Simulation summary

1. free-standing (010) slab of monoclinic (P21/c) Hf0.5Zr0.5O2 with 6 cation layers, alternately stacked Hf and Zr planes, 2 F replacing one O at a coverage of 2 substitution(s) per 27 Å² cell on each face: r²SCAN+rVV10 (remark: not checked against measurements) surface stress along the cell's 5.11 Å edge (positive if tensile) 0.10 N/m, surface stress perpendicular to the cell's 5.11 Å edge (positive if tensile) -0.85 N/m, magnitude of the shear surface stress along the cell's 5.11 Å edge 0.34 N/m